First-principles data

Calculations on AgRbTe (space group P4/nmm, no. 129) with GGA-PBEsol (remark: doubtful) yield a direction-averaged hole mass m$_{h}$ (harmonic mean) of 0.546 m_0.

With r²SCAN, we obtain for K3RbBeSb2 (space group R3m) (remark: doubtful) a direction-averaged hole mass m$_{h}$ (harmonic mean) of 1.960 m_0.

Calculations on Zn$_{4}$TeS$_{3}$ (space group Pm, no. 6) with r²SCAN yield a direction-averaged hole mass m$_{h}$ (harmonic mean) of 0.359 m_0.

With r²SCAN, we obtain for CdPb$_{6}$S$_{7}$ (space group I4/mmm, no. 139) a direction-averaged hole mass m$_{h}$ (harmonic mean) of 0.249 m_0.

Calculations on LiSeAsS (space group Pm, no. 6) with GGA-PBEsol (remark: doubtful) yield a direction-averaged hole mass m$_{h}$ (harmonic mean) of 0.289 m_0.

Calculations on BaSrPt2O6 (space group Amm2) with GGA-PBEsol yield a direction-averaged hole mass m$_{h}$ (harmonic mean) of 1.658 m_0, a VRH shear modulus G of 66.57 GPa, a VRH Young's modulus of 174.9 GPa, a Poisson's ratio (Voigt–Reuss–Hill average) of 0.314 and a longitudinal wave speed c$_{L}$ in a polycrystal of 5.167 km s⁻¹.

With vdW-DF3-opt1, we obtain for Rb$_{2}$TeCl$_{6}$ (space group I4/m, no. 87) (remark: doubtful) a direction-averaged hole mass m$_{h}$ (harmonic mean) of 1.686 m_0.

With vdW-DF2, we obtain for ZnHgCa$_{2}$S$_{4}$ (space group R3m, no. 160) a direction-averaged hole mass m$_{h}$ (harmonic mean) of 0.438 m_0.